Relaxed structures from a DFT study of interstitial H near the interface of h-BN on monolayer WSe2

They can include metastable forms and reference structures, such as a clean host or a free molecule. Learned potentials proposed many of the starting structures, and made any amorphous part.

A periodic cell (B84HN84Se32W16, charge -1), relaxed in r2SCAN+rVV10:
217
Lattice="13.1978 0 0 0 11.4296 0 0 0 16.7688" pbc="T T T"
H 7.105 2.37 0.465
Se 7.099 3.728 1.422
Se 2.158 0.997 1.586
Se 5.451 0.989 1.572
Se 8.752 0.991 1.574
Se 12.045 0.997 1.585
Se 0.498 3.863 1.587
Se 3.799 3.876 1.583
Se 10.4 3.874 1.585
Se 2.163 6.72 1.591
Se 5.494 6.694 1.619
Se 8.714 6.695 1.617
Se 12.043 6.72 1.596
Se 0.5 9.576 1.596
Se 3.804 9.564 1.593
Se 7.1 9.563 1.601
Se 10.39 9.567 1.593
W 7.102 0.052 3.243
W 2.153 2.907 3.245
W 5.485 2.914 3.21
W 8.713 2.915 3.212
W 12.046 2.903 3.246
W 3.8 0.043 3.26
W 10.405 0.044 3.26
W 0.502 0.056 3.254
W 0.506 5.77 3.251
W 3.817 5.778 3.261
W 7.104 5.775 3.349
W 10.388 5.778 3.263
W 2.152 8.621 3.26
W 5.449 8.622 3.271
W 8.752 8.621 3.272
W 12.047 8.625 3.259
Se 2.155 1.009 4.916
Se 5.455 1.021 4.901
Se 8.748 1.021 4.901
Se 12.048 1.009 4.919
Se 7.096 3.84 4.927
Se 0.499 3.861 4.906
Se 3.811 3.858 4.902
Se 10.389 3.858 4.903
Se 2.153 6.714 4.921
Se 12.055 6.714 4.918
Se 0.501 9.581 4.919
Se 3.794 9.579 4.928
Se 7.1 9.59 4.925
Se 10.4 9.58 4.929
Se 5.438 6.734 4.957
Se 8.768 6.733 4.96
N 3.778 0.526 8.349
N 10.377 0.526 8.35
B 2.364 0.255 8.356
B 8.962 0.255 8.355
B 0.007 1.071 8.361
B 6.606 1.071 8.359
N 1.42 1.343 8.376
N 8.019 1.343 8.375
B 4.25 1.887 8.352
B 10.848 1.887 8.353
N 5.664 2.16 8.361
N 12.262 2.16 8.361
B 1.893 2.703 8.375
B 8.491 2.703 8.377
N 3.306 2.975 8.366
N 9.905 2.975 8.368
B 6.136 3.52 8.366
B 12.735 3.52 8.365
N 0.951 3.792 8.387
N 7.55 3.792 8.392
B 3.778 4.336 8.356
B 10.377 4.335 8.357
N 5.193 4.609 8.358
N 11.791 4.609 8.358
B 1.422 5.152 8.364
B 8.02 5.152 8.368
N 2.836 5.424 8.361
N 9.435 5.424 8.364
B 5.663 5.969 8.365
B 12.262 5.969 8.361
N 0.479 6.241 8.356
N 7.078 6.241 8.361
B 3.307 6.785 8.371
B 9.905 6.785 8.37
N 4.72 7.058 8.392
N 11.319 7.058 8.384
B 0.95 7.602 8.361
B 7.549 7.602 8.365
N 2.364 7.875 8.37
N 8.963 7.875 8.375
B 5.192 8.418 8.387
B 11.791 8.418 8.384
N 0.007 8.689 8.375
N 6.606 8.689 8.377
B 2.836 9.235 8.372
B 9.435 9.235 8.374
N 4.25 9.507 8.395
N 10.849 9.507 8.396
B 0.479 10.05 8.36
B 7.077 10.05 8.358
N 1.893 10.323 8.359
N 8.492 10.323 8.358
B 4.721 10.867 8.362
B 11.32 10.867 8.364
N 6.135 11.139 8.357
N 12.734 11.139 8.359
N 2.361 0.251 11.627
N 8.96 0.251 11.616
B 3.775 0.524 11.622
B 10.374 0.524 11.622
N 0.004 1.068 11.628
N 6.603 1.068 11.61
B 1.418 1.34 11.627
B 8.017 1.34 11.613
N 4.246 1.884 11.616
N 10.845 1.884 11.622
B 5.66 2.156 11.613
B 12.259 2.156 11.627
N 1.89 2.701 11.626
N 8.489 2.701 11.612
B 3.304 2.973 11.621
B 9.902 2.973 11.619
N 6.132 3.517 11.613
N 12.731 3.517 11.629
B 0.947 3.789 11.63
B 7.546 3.789 11.615
N 3.775 4.334 11.623
N 10.374 4.334 11.625
B 5.189 4.606 11.62
B 11.788 4.606 11.63
N 1.418 5.15 11.632
N 8.017 5.15 11.621
B 2.832 5.422 11.63
B 9.431 5.422 11.626
N 5.661 5.966 11.626
N 12.259 5.966 11.634
B 0.476 6.238 11.635
B 7.075 6.239 11.625
N 3.304 6.783 11.633
N 9.903 6.783 11.631
B 4.718 7.055 11.63
B 11.317 7.055 11.634
N 0.947 7.599 11.637
N 7.546 7.599 11.629
B 2.361 7.871 11.636
B 8.96 7.871 11.63
N 5.189 8.416 11.631
N 11.788 8.415 11.635
B 0.004 8.688 11.636
B 6.603 8.688 11.628
N 2.832 9.232 11.634
N 9.431 9.232 11.628
B 4.247 9.504 11.63
B 10.845 9.504 11.631
N 0.476 10.048 11.634
N 7.075 10.048 11.623
B 1.89 10.32 11.632
B 8.489 10.321 11.622
N 4.718 10.865 11.623
N 11.317 10.865 11.628
B 6.132 11.137 11.618
B 12.731 11.137 11.63
B 6.605 1.057 14.845
N 8.019 1.327 14.81
N 5.66 2.145 14.827
B 8.488 2.688 14.832
B 6.133 3.505 14.839
N 7.548 3.778 14.817
B 2.362 0.24 14.899
B 8.96 0.24 14.866
N 3.776 0.511 14.889
N 10.375 0.511 14.889
B 0.005 1.056 14.899
N 1.418 1.329 14.881
B 4.248 1.873 14.867
B 10.846 1.873 14.889
N 12.26 2.146 14.896
B 1.891 2.689 14.878
N 3.304 2.96 14.872
N 9.902 2.96 14.867
B 12.732 3.506 14.896
N 0.949 3.778 14.875
B 3.776 4.321 14.889
B 10.374 4.321 14.895
N 5.191 4.594 14.876
N 11.789 4.594 14.906
B 1.42 5.138 14.904
B 8.018 5.137 14.874
N 2.834 5.41 14.903
N 9.432 5.41 14.894
B 5.661 5.955 14.892
B 12.26 5.955 14.911
N 0.477 6.226 14.919
N 7.075 6.226 14.894
B 3.305 6.771 14.905
B 9.903 6.771 14.901
N 4.718 7.043 14.887
N 11.316 7.043 14.892
B 0.948 7.587 14.917
B 7.547 7.587 14.903
N 2.362 7.861 14.908
N 8.961 7.86 14.9
B 5.19 8.403 14.887
B 11.788 8.403 14.892
N 0.005 8.675 14.903
N 6.604 8.675 14.891
B 2.835 9.221 14.901
B 9.433 9.22 14.892
N 4.248 9.492 14.874
N 10.847 9.492 14.874
B 0.477 10.036 14.913
B 7.076 10.036 14.891
N 1.891 10.309 14.911
N 8.49 10.309 14.887
B 4.72 10.853 14.884
B 11.318 10.852 14.895
N 6.133 11.125 14.877
N 12.732 11.125 14.906

A periodic cell (B84HN84Se32W16, net moment 1 μB), relaxed in r2SCAN+rVV10:
217
Lattice="13.1978 0 0 0 11.4296 0 0 0 16.7688" pbc="T T T"
H 7.965 11.286 0.462
Se 7.964 1.078 1.456
Se 1.366 1.165 1.574
Se 4.659 1.175 1.567
Se 11.273 1.174 1.566
Se 3.022 4.026 1.58
Se 6.336 4.02 1.599
Se 9.599 4.021 1.598
Se 12.914 4.024 1.581
Se 1.367 6.879 1.583
Se 4.666 6.872 1.585
Se 7.966 6.875 1.589
Se 11.263 6.872 1.584
Se 3.018 9.732 1.576
Se 6.304 9.717 1.575
Se 9.629 9.716 1.576
Se 12.916 9.734 1.575
W 3.019 0.212 3.236
W 6.319 0.21 3.213
W 9.614 0.21 3.213
W 12.913 0.211 3.236
W 1.369 3.07 3.241
W 4.675 3.07 3.244
W 11.26 3.069 3.244
W 3.017 5.928 3.249
W 12.916 5.928 3.249
W 1.368 8.787 3.244
W 4.661 8.78 3.248
W 7.967 8.786 3.242
W 11.274 8.78 3.248
W 7.968 3.116 3.312
W 6.313 5.932 3.259
W 9.62 5.932 3.259
Se 1.366 1.162 4.901
Se 4.674 1.161 4.896
Se 7.965 1.16 4.883
Se 11.259 1.161 4.896
Se 3.017 4.019 4.908
Se 6.3 4.038 4.943
Se 9.635 4.04 4.943
Se 12.918 4.017 4.907
Se 1.367 6.883 4.912
Se 4.659 6.884 4.919
Se 7.966 6.891 4.918
Se 11.27 6.885 4.918
Se 3.017 9.742 4.909
Se 9.619 9.749 4.899
Se 12.916 9.744 4.91
Se 6.315 9.751 4.9
B 4.475 1.834 8.349
B 11.074 1.834 8.349
N 5.89 2.107 8.343
N 12.489 2.107 8.343
B 12.96 3.468 8.349
N 1.176 3.74 8.346
N 7.775 3.74 8.347
B 1.647 5.1 8.35
N 3.061 5.373 8.349
N 2.59 7.822 8.348
N 9.189 7.822 8.346
N 6.832 8.637 8.348
B 3.061 9.183 8.347
B 9.66 9.183 8.345
N 4.476 9.454 8.341
N 11.075 9.454 8.34
B 0.705 9.999 8.348
B 7.303 9.999 8.344
B 4.947 10.815 8.341
B 11.546 10.815 8.342
N 6.361 11.088 8.338
N 12.96 11.088 8.342
B 2.589 0.202 8.364
B 9.188 0.202 8.36
N 4.003 0.473 8.354
N 10.602 0.473 8.353
B 0.234 1.019 8.354
B 6.833 1.019 8.351
N 1.648 1.291 8.378
N 8.247 1.291 8.372
B 2.119 2.651 8.359
B 8.718 2.651 8.357
N 3.533 2.923 8.353
N 10.132 2.923 8.352
B 6.361 3.468 8.351
B 4.004 4.284 8.355
B 10.603 4.284 8.354
N 5.417 4.556 8.366
N 12.016 4.556 8.361
B 8.246 5.101 8.351
N 9.66 5.373 8.351
B 5.889 5.917 8.374
B 12.488 5.917 8.372
N 0.704 6.188 8.363
N 7.303 6.188 8.364
B 3.534 6.734 8.361
B 10.132 6.734 8.361
N 4.947 7.006 8.385
N 11.546 7.006 8.385
B 1.176 7.549 8.354
B 7.775 7.549 8.352
B 5.418 8.365 8.358
B 12.017 8.365 8.359
N 0.234 8.637 8.352
N 2.118 10.271 8.356
N 8.717 10.271 8.351
N 2.59 0.204 11.618
N 9.189 0.204 11.607
B 4.004 0.476 11.615
B 10.603 0.476 11.611
N 0.233 1.02 11.619
N 6.832 1.02 11.609
B 1.647 1.292 11.62
B 8.246 1.292 11.609
N 4.475 1.837 11.617
N 11.074 1.837 11.616
B 5.889 2.109 11.614
B 12.488 2.109 11.619
N 2.119 2.653 11.623
N 8.717 2.653 11.614
B 3.532 2.925 11.621
B 10.132 2.925 11.616
N 6.361 3.469 11.618
N 12.96 3.469 11.623
B 1.176 3.742 11.624
B 7.775 3.742 11.617
N 4.004 4.286 11.624
N 10.603 4.286 11.621
B 5.418 4.558 11.621
B 12.017 4.558 11.623
N 1.647 5.102 11.627
N 8.246 5.102 11.62
B 3.061 5.374 11.626
B 9.66 5.374 11.62
N 5.889 5.919 11.622
N 12.488 5.919 11.625
B 0.705 6.191 11.626
B 7.303 6.191 11.62
N 3.533 6.735 11.625
N 10.131 6.735 11.62
B 4.947 7.007 11.621
B 11.546 7.007 11.621
N 1.176 7.551 11.625
N 7.775 7.551 11.616
B 2.59 7.824 11.623
B 9.189 7.824 11.615
N 5.418 8.368 11.617
N 12.017 8.368 11.62
B 0.233 8.64 11.621
B 6.832 8.64 11.613
N 3.061 9.184 11.62
N 9.66 9.184 11.611
B 4.475 9.456 11.616
B 11.074 9.456 11.614
N 0.705 10.001 11.62
N 7.303 10.001 11.608
B 2.119 10.273 11.619
B 8.717 10.273 11.608
N 4.947 10.817 11.612
N 11.546 10.817 11.614
B 6.361 11.089 11.608
B 12.96 11.089 11.617
B 9.195 0.198 14.833
B 6.837 1.016 14.848
N 8.252 1.287 14.83
N 8.722 10.267 14.836
B 2.594 0.198 14.873
N 4.008 0.469 14.873
N 10.607 0.47 14.861
B 0.239 1.015 14.885
N 1.653 1.287 14.864
B 4.48 1.83 14.882
B 11.08 1.831 14.882
N 5.895 2.103 14.879
N 12.494 2.103 14.897
B 2.124 2.647 14.888
B 8.723 2.648 14.869
N 3.538 2.919 14.893
N 10.137 2.919 14.886
B 6.366 3.464 14.888
B 12.965 3.464 14.9
N 1.181 3.735 14.907
N 7.78 3.736 14.892
B 4.009 4.28 14.899
B 10.608 4.28 14.896
N 5.423 4.553 14.89
N 12.021 4.553 14.892
B 1.652 5.096 14.906
B 8.251 5.097 14.897
N 3.066 5.369 14.908
N 9.665 5.369 14.901
B 5.894 5.913 14.879
B 12.493 5.913 14.883
N 0.709 6.184 14.894
N 7.308 6.184 14.885
B 3.538 6.73 14.893
B 10.138 6.73 14.886
N 4.952 7.002 14.867
N 11.551 7.002 14.867
B 1.181 7.545 14.899
B 7.78 7.545 14.881
N 2.595 7.818 14.904
N 9.194 7.818 14.886
B 5.423 8.361 14.876
B 12.023 8.361 14.883
N 0.239 8.633 14.895
N 6.838 8.634 14.871
B 3.066 9.179 14.895
B 9.666 9.178 14.869
N 4.481 9.45 14.89
N 11.08 9.45 14.885
B 0.71 9.995 14.894
B 7.308 9.994 14.852
N 2.123 10.267 14.886
B 4.951 10.811 14.876
B 11.551 10.811 14.882
N 6.366 11.084 14.86
N 12.965 11.084 14.895

A periodic cell (B84HN84Se32W16, net moment 1 μB), relaxed in r2SCAN+rVV10:
217
Lattice="13.1978 0 0 0 11.4296 0 0 0 16.7688" pbc="T T T"
H 5.626 9.853 0.456
Se 6.682 9.243 1.452
Se 1.801 0.626 1.572
Se 5.095 0.647 1.565
Se 8.42 0.629 1.564
Se 11.703 0.619 1.58
Se 0.153 3.481 1.578
Se 3.451 3.489 1.573
Se 6.756 3.489 1.574
Se 10.058 3.489 1.58
Se 1.801 6.34 1.575
Se 5.109 6.33 1.563
Se 11.705 6.339 1.593
Se 8.415 6.356 1.594
Se 0.147 9.197 1.582
Se 3.43 9.195 1.569
Se 10.043 9.18 1.597
W 1.807 2.529 3.24
W 5.104 2.539 3.238
W 8.406 2.529 3.237
W 11.705 2.527 3.243
W 0.161 5.383 3.248
W 3.457 5.393 3.235
W 6.761 5.396 3.24
W 1.799 8.242 3.244
W 5.106 8.251 3.208
W 0.16 11.101 3.244
W 3.456 11.104 3.231
W 6.752 11.104 3.206
W 10.05 11.094 3.243
W 10.057 5.382 3.256
W 8.445 8.22 3.31
W 11.709 8.246 3.259
Se 1.814 0.623 4.905
Se 5.114 0.622 4.891
Se 8.395 0.619 4.894
Se 11.703 0.622 4.906
Se 0.157 3.475 4.909
Se 3.457 3.49 4.903
Se 6.753 3.483 4.901
Se 10.054 3.472 4.91
Se 1.813 6.339 4.91
Se 8.411 6.314 4.942
Se 11.712 6.333 4.918
Se 5.109 6.351 4.893
Se 0.165 9.202 4.916
Se 3.466 9.194 4.892
Se 6.751 9.204 4.878
Se 10.075 9.203 4.943
B 2.469 0.357 8.344
B 9.068 0.357 8.348
N 3.883 0.629 8.338
B 0.113 1.173 8.347
B 6.712 1.173 8.336
B 4.355 1.989 8.347
N 5.769 2.262 8.332
N 12.368 2.262 8.345
B 6.241 3.622 8.34
B 12.84 3.622 8.35
B 3.884 4.438 8.348
N 5.298 4.711 8.336
N 11.897 4.711 8.35
B 1.527 5.255 8.348
N 2.942 5.527 8.338
N 9.541 5.527 8.349
B 5.769 6.072 8.345
N 7.182 6.344 8.348
B 3.413 6.888 8.339
N 2.469 7.976 8.336
N 9.068 7.976 8.345
B 2.942 9.337 8.339
B 9.541 9.337 8.35
N 4.356 9.61 8.347
B 7.183 10.153 8.345
N 1.998 10.425 8.338
N 8.597 10.425 8.34
B 4.827 10.97 8.337
N 6.241 11.242 8.331
N 12.84 11.242 8.345
N 10.482 0.629 8.351
N 1.526 1.446 8.358
N 8.126 1.446 8.355
B 10.953 1.99 8.359
B 1.999 2.806 8.364
B 8.598 2.806 8.366
N 3.413 3.077 8.37
N 10.011 3.077 8.38
N 1.056 3.895 8.358
N 7.655 3.895 8.356
B 10.483 4.438 8.36
B 8.126 5.255 8.35
B 12.367 6.072 8.357
N 0.584 6.344 8.351
B 10.012 6.888 8.353
N 4.826 7.161 8.352
N 11.425 7.161 8.369
B 1.055 7.704 8.356
B 7.654 7.704 8.353
B 5.298 8.521 8.357
B 11.897 8.521 8.375
N 0.113 8.792 8.381
N 6.712 8.792 8.366
N 10.955 9.61 8.367
B 0.584 10.153 8.355
B 11.425 10.97 8.353
N 2.465 0.361 11.61
N 9.064 0.361 11.614
B 3.879 0.633 11.606
B 10.478 0.633 11.62
N 0.108 1.178 11.621
N 6.707 1.178 11.606
B 1.522 1.45 11.616
B 8.121 1.45 11.612
N 4.351 1.994 11.608
N 10.949 1.994 11.623
B 5.764 2.266 11.608
B 12.363 2.266 11.623
N 1.994 2.81 11.617
N 8.593 2.81 11.617
B 3.408 3.083 11.613
B 10.007 3.083 11.622
N 6.236 3.627 11.612
N 12.835 3.627 11.625
B 1.051 3.899 11.621
B 7.65 3.899 11.615
N 3.879 4.443 11.613
N 10.478 4.443 11.625
B 5.293 4.715 11.611
B 11.892 4.715 11.625
N 1.522 5.26 11.62
N 8.121 5.26 11.618
B 2.936 5.532 11.614
B 9.535 5.532 11.622
N 5.764 6.076 11.61
N 12.363 6.076 11.626
B 0.58 6.348 11.622
B 7.179 6.348 11.612
N 3.408 6.892 11.611
N 10.007 6.892 11.622
B 4.822 7.165 11.607
B 11.421 7.165 11.624
N 1.051 7.709 11.618
N 7.65 7.709 11.611
B 2.465 7.981 11.611
B 9.064 7.981 11.616
N 5.293 8.525 11.603
N 11.892 8.525 11.623
B 0.108 8.797 11.62
B 6.707 8.797 11.605
N 2.936 9.342 11.607
N 9.535 9.342 11.617
B 4.35 9.614 11.602
B 10.949 9.614 11.621
N 0.58 10.158 11.618
N 7.179 10.158 11.605
B 1.994 10.43 11.611
B 8.593 10.43 11.611
N 4.822 10.974 11.601
N 11.421 10.974 11.622
B 6.236 11.247 11.603
B 12.835 11.247 11.62
B 5.292 8.522 14.828
N 6.707 8.794 14.829
N 4.35 9.611 14.829
B 7.179 10.155 14.844
B 4.821 10.972 14.844
B 2.464 0.358 14.873
B 9.063 0.359 14.878
N 3.878 0.63 14.863
N 10.477 0.63 14.893
B 0.108 1.175 14.898
B 6.707 1.176 14.867
N 1.522 1.448 14.877
N 8.121 1.448 14.866
B 4.35 1.991 14.867
B 10.949 1.991 14.891
N 5.764 2.263 14.881
N 12.363 2.263 14.907
B 1.994 2.808 14.872
B 8.593 2.808 14.871
N 3.408 3.079 14.858
N 10.007 3.079 14.87
B 6.236 3.624 14.886
B 12.835 3.624 14.903
N 1.052 3.896 14.888
N 7.651 3.897 14.88
B 3.879 4.439 14.881
B 10.478 4.439 14.896
N 5.293 4.712 14.89
N 11.892 4.712 14.909
B 1.522 5.257 14.895
B 8.121 5.257 14.892
N 2.937 5.529 14.894
N 9.536 5.529 14.905
B 5.764 6.073 14.876
B 12.362 6.073 14.9
N 0.579 6.345 14.897
N 7.178 6.345 14.883
B 3.407 6.889 14.879
B 10.007 6.889 14.899
N 4.821 7.162 14.855
N 11.42 7.162 14.89
B 1.05 7.706 14.883
B 7.65 7.705 14.868
N 2.465 7.978 14.883
N 9.063 7.978 14.892
B 11.892 8.522 14.88
N 0.108 8.794 14.867
B 2.936 9.338 14.864
B 9.536 9.338 14.886
N 10.95 9.611 14.887
B 0.579 10.154 14.884
N 1.993 10.427 14.881
N 8.592 10.427 14.875
B 11.42 10.971 14.896
N 6.236 11.243 14.851
N 12.835 11.243 14.902

A periodic cell (B84HN84Se32W16, net moment 1 μB), relaxed in r2SCAN+rVV10:
217
Lattice="13.1978 0 0 0 11.4296 0 0 0 16.7688" pbc="T T T"
H 7.153 2.419 0.469
Se 7.153 3.639 1.465
Se 5.493 0.849 1.583
Se 8.818 0.848 1.584
Se 2.207 0.864 1.584
Se 12.105 0.865 1.583
Se 0.553 3.726 1.582
Se 3.847 3.737 1.575
Se 10.461 3.736 1.575
Se 2.21 6.587 1.588
Se 5.525 6.582 1.607
Se 8.787 6.583 1.606
Se 12.102 6.586 1.59
Se 0.555 9.441 1.592
Se 3.853 9.434 1.593
Se 7.154 9.437 1.598
Se 10.451 9.434 1.593
W 2.208 2.773 3.244
W 5.507 2.772 3.221
W 8.802 2.771 3.222
W 12.101 2.773 3.245
W 0.558 5.631 3.249
W 3.864 5.631 3.252
W 10.448 5.631 3.253
W 7.157 5.677 3.32
W 2.205 8.489 3.258
W 5.501 8.494 3.267
W 8.808 8.493 3.267
W 12.104 8.489 3.258
W 0.557 11.349 3.253
W 3.85 11.341 3.256
W 7.156 11.348 3.251
W 10.463 11.341 3.256
Se 2.206 0.874 4.917
Se 5.503 0.882 4.909
Se 8.808 0.881 4.908
Se 12.105 0.875 4.918
Se 0.554 3.723 4.909
Se 3.862 3.723 4.904
Se 7.153 3.721 4.892
Se 10.447 3.723 4.904
Se 2.205 6.579 4.917
Se 12.107 6.578 4.916
Se 0.555 9.445 4.921
Se 3.846 9.446 4.928
Se 10.458 9.446 4.928
Se 7.154 9.454 4.927
Se 5.489 6.6 4.951
Se 8.823 6.601 4.952
N 3.761 0.558 8.348
N 10.36 0.558 8.348
N 5.646 2.192 8.347
B 2.346 0.286 8.356
B 8.945 0.286 8.354
B 6.588 1.103 8.353
B 13.187 1.103 8.358
N 1.403 1.375 8.367
N 8.002 1.375 8.363
B 4.232 1.919 8.35
B 10.831 1.919 8.351
N 12.245 2.192 8.351
B 1.875 2.735 8.374
B 8.473 2.735 8.37
N 3.289 3.007 8.364
N 9.887 3.007 8.364
B 6.118 3.552 8.358
B 12.717 3.552 8.362
N 0.933 3.824 8.384
N 7.532 3.824 8.379
B 3.761 4.367 8.357
B 10.359 4.367 8.357
N 5.175 4.641 8.35
N 11.774 4.64 8.351
B 1.404 5.184 8.365
B 8.003 5.184 8.364
N 2.818 5.456 8.358
N 9.417 5.456 8.359
B 5.645 6.001 8.36
B 12.244 6.001 8.358
N 0.461 6.273 8.353
N 7.06 6.273 8.354
B 3.289 6.817 8.364
B 9.888 6.817 8.363
N 4.702 7.09 8.378
N 11.301 7.09 8.373
B 0.932 7.634 8.359
B 7.531 7.634 8.361
N 2.346 7.907 8.358
N 8.945 7.907 8.361
B 5.174 8.45 8.384
B 11.773 8.45 8.382
N 6.588 8.721 8.374
N 13.187 8.721 8.373
B 2.819 9.267 8.369
B 9.417 9.267 8.37
N 4.232 9.539 8.391
N 10.831 9.539 8.392
B 0.461 10.082 8.362
B 7.06 10.082 8.361
N 1.875 10.355 8.355
N 8.474 10.355 8.354
B 4.704 10.899 8.364
B 11.302 10.899 8.366
N 6.118 11.171 8.355
N 12.716 11.171 8.358
N 2.345 0.288 11.628
N 8.944 0.288 11.62
B 3.759 0.56 11.624
B 10.358 0.56 11.623
N 6.587 1.105 11.616
N 13.186 1.105 11.629
B 1.402 1.377 11.627
B 8.001 1.377 11.617
N 4.23 1.921 11.62
N 10.829 1.921 11.623
B 5.644 2.193 11.617
B 12.243 2.193 11.626
N 1.874 2.738 11.626
N 8.473 2.738 11.617
B 3.288 3.01 11.623
B 9.887 3.01 11.62
N 6.116 3.554 11.617
N 12.715 3.554 11.628
B 0.931 3.826 11.628
B 7.53 3.826 11.617
N 3.759 4.37 11.624
N 10.358 4.37 11.624
B 5.173 4.643 11.622
B 11.772 4.643 11.628
N 1.402 5.187 11.631
N 8.001 5.187 11.622
B 2.816 5.459 11.629
B 9.415 5.459 11.625
N 5.644 6.003 11.626
N 12.243 6.003 11.632
B 0.46 6.275 11.633
B 7.059 6.275 11.625
N 3.288 6.82 11.632
N 9.887 6.82 11.63
B 4.702 7.092 11.63
B 11.301 7.092 11.632
N 0.931 7.636 11.635
N 7.53 7.636 11.629
B 2.345 7.908 11.634
B 8.944 7.908 11.629
N 5.173 8.452 11.63
N 11.772 8.452 11.634
B 6.587 8.725 11.628
B 13.186 8.725 11.634
N 2.816 9.269 11.633
N 9.415 9.269 11.629
B 4.23 9.541 11.63
B 10.829 9.541 11.63
N 0.46 10.085 11.633
N 7.059 10.085 11.625
B 1.874 10.357 11.631
B 8.473 10.357 11.624
N 4.702 10.902 11.625
N 11.301 10.902 11.629
B 6.116 11.174 11.621
B 12.715 11.174 11.63
N 8.004 1.372 14.845
B 8.477 2.733 14.843
N 7.534 3.822 14.839
B 2.348 0.284 14.902
B 8.948 0.283 14.88
N 3.763 0.555 14.898
N 10.362 0.555 14.897
B 6.59 1.099 14.861
B 13.189 1.1 14.902
N 1.405 1.372 14.891
B 4.233 1.916 14.882
B 10.833 1.916 14.892
N 5.648 2.189 14.864
N 12.247 2.189 14.904
B 1.876 2.733 14.879
N 3.291 3.004 14.878
N 9.889 3.004 14.87
B 12.719 3.55 14.895
B 6.119 3.55 14.854
N 0.935 3.822 14.874
B 3.762 4.365 14.889
B 10.362 4.365 14.891
N 5.177 4.638 14.885
N 11.775 4.638 14.907
B 1.406 5.181 14.899
B 8.005 5.183 14.879
N 2.82 5.453 14.903
N 9.419 5.454 14.896
B 5.648 5.999 14.895
B 12.246 5.999 14.909
N 0.463 6.27 14.917
N 7.062 6.27 14.901
B 3.291 6.815 14.906
B 9.89 6.815 14.904
N 4.704 7.087 14.895
N 11.303 7.087 14.898
B 0.934 7.631 14.914
B 7.533 7.631 14.905
N 2.349 7.904 14.915
N 8.947 7.904 14.91
B 5.176 8.448 14.886
B 11.775 8.447 14.891
N 6.59 8.719 14.892
N 13.189 8.719 14.901
B 2.82 9.264 14.902
B 9.42 9.264 14.896
N 4.234 9.536 14.877
N 10.833 9.536 14.878
B 0.463 10.08 14.908
B 7.062 10.079 14.891
N 1.877 10.353 14.913
N 8.476 10.353 14.897
B 4.705 10.896 14.886
B 11.305 10.896 14.895
N 6.12 11.168 14.882
N 12.719 11.168 14.906
